According to vdW-DF, Ag5Ba in F-43m has a lowest optical phonon at the zone centre (negative if imaginary) of 50.19 cm⁻¹.
According to DFT-PBEsol, Ag8Al in I4/mmm (-3% isotropic strain within the (110) plane) has a lowest optical phonon at the zone centre (negative if imaginary) of 88.03 cm⁻¹.
According to DFT-HSE06, Ag2CaPb2Sc in P-3m1 (in the unit cell of CaScCu2Pb2) has a lowest optical phonon at the zone centre (negative if imaginary) of 60.19 cm⁻¹.
At the DFT-PBEsol level, Co3GaSc2 in R-3m (+1% strain applied along the [1-100] axis) shows a lowest optical phonon at the zone centre (negative if imaginary) of 95.84 cm⁻¹.
According to DFT-r2SCAN, argyrodite BrLi6O5P (in the unit cell of Li6PO5Cl) has a lowest optical phonon at the zone centre (negative if imaginary) of 78.42 cm⁻¹, a mean electronic relative permittivity of 2.751, a long-wavelength refractive index (mean over directions) of 1.659 and a birefringence (extraordinary less ordinary index) of 0.000.
At the DFT-PBEsol level, CuIr2 in P-3m1 shows a lowest optical phonon at the zone centre (negative if imaginary) of 110.1 cm⁻¹, a resistivity from phonons at 300 K (in the basal plane) of 6.211 μΩ cm, a resistivity from phonons at 300 K (along c) of 5.224 μΩ cm, an electron-phonon coupling constant λ of 0.265 and an electrons' mean free path at 300 K of 10.82 nm.
At the PET-OMAD-S (machine-learned potential) level, Na2PtS2 in Immm shows a lowest optical phonon at the zone centre (negative if imaginary) of 85.44 cm⁻¹.
At the PET-OMAD-S+D3(BJ) (machine-learned potential) level, BrCl2Y in P1 shows a lowest optical phonon at the zone centre (negative if imaginary) of 39.54 cm⁻¹.
At the DFT-PBEsol level, CaYLiS3 in C2/m shows a lowest optical phonon at the zone centre (negative if imaginary) of 89.90 cm⁻¹, a mean electronic relative permittivity of 6.084 and a long-wavelength refractive index (mean over directions) of 2.466.
According to DFT-PBEsol, B4N3P in Pm has a lowest optical phonon at the zone centre (negative if imaginary) of 254.9 cm⁻¹, a mean electronic relative permittivity of 7.157 and a long-wavelength refractive index (mean over directions) of 2.675.
According to DFT-PBEsol, Ga2In2LuN5 in Imm2 has a lowest optical phonon at the zone centre (negative if imaginary) of 70.23 cm⁻¹.
At the DFT-r2SCAN level, CdMgO2 in R3m (+1.2% isotropic strain within the (0001) plane) shows a lowest optical phonon at the zone centre (negative if imaginary) of 93.50 cm⁻¹, a mean lattice thermal conductivity at 300 K of 23.78 W/(m K), a lattice thermal conductivity across the c axis at 300 K of 27.74 W/(m K) and a mean lattice thermal conductivity at 300 K with a single isotope of each element of 25.44 W/(m K).